C substituting for Si at the Σ9 (221)[1-10] symmetric tilt grain boundary in fluorite CoSi2, substitutional at the most open Si site, one solute per 1.27 nm² by r2SCAN (remark: not checked against measurements) -> solute binding energy relative to a substitutional site in bulk CoSi$_2$, negative if bound -0.08 eV